Simulation summary

## amorphous In-Ga-Zn-O (In:Ga:Zn = 5:1:3), In atom (bonded to 6 O; 3.95 Å from the defect) at an O vacancy holding two H (charge 0; as two H on metals; the missing O was bonded to 2 In and 1 Zn; nearest metals In at 2.1 Å, In at 2.1 Å, Zn at 2.2 Å, In at 3.2 Å and Zn at 3.2 Å)
DFT (r2SCAN) results
remark: not checked against measurements; a learned potential made the glass; with the core hole its sign may differ
initial-state In 1s binding-energy shift (relative to its element's mean in the defect-free film): 0.39 eV
initial-state In 1s binding-energy shift (relative to the same atom without the defect): 0.02 eV

## a-InGaZnO₄ model prepared by cooling at 3 K/ps, O atom (bonded to 1 Ga and 3 Zn; 3.70 Å from the defect) at an O vacancy (charge 0; the missing O was bonded to 1 Ga and 2 Zn; nearest metals Zn at 1.5 Å, Ga at 1.7 Å, Zn at 1.9 Å, Zn at 3.2 Å and Zn at 3.5 Å)
HSE06 on r2SCAN geometries results
remark: such values missed their lab check; a learned potential made the glass
quadrupole coupling C_Q of ¹⁷O: 2.25 MHz